First-principles data

Kr (krypton) (R-3m)
functional: r²SCAN+D3(BJ)
median photon energy hν for optical transitions: 13.59 eV
total energy relative to the hexagonal close-packed (A3) phase: 0.01 meV/atom

SO2 (sulfur dioxide) (Aea2), at 1 GPa
functional: evGW@r²SCAN
computed energy band gap: 7.51 eV

CaNiSnGe2 (I4mm)
functional: WC
remark: doubtful: it includes the strain energy of another functional's geometry
ΔEf: -0.44 eV per atom

C6H8N2O2 (P21/c), at 1 GPa
functional: rVV10
computed energy band gap: 2.00 eV

Ga4SbAs3 (Cm), +3% strain applied along the [001] axis
functional: N12
V/N: 24.4 Å3/atom

Ba2FeCuO4 (C2/m), at 4.5 GPa
functional: HSE06
V/N: 16.4 Å3/atom

HgZn5S4Te2 (R3)
functional: PET-OMat-S (machine-learned potential)
V/N: 24.2 Å3/atom

SbAs (antimony arsenide) (Imm2)
functional: r²SCAN+D3(BJ)
remark: doubtful
DOS within ~0.4 eV of EF: 0.108 states/eV per atom

HgMg7S6Se2 (P3m1)
functional: PBEsol
V/N: 23.8 Å3/atom

AlB6N7 (R3)
functional: PET-OMat-S (machine-learned potential)
lowest optical-branch frequency at the BZ center (negative for an imaginary mode): 195.8 1/cm

Sc2VPO8 (I-4m2)
functional: r²SCAN
V/N: 11.2 Å3/atom

MgPb3Se2Te2 (R3m)
functional: r²SCAN
electron band mass: 0.23 m0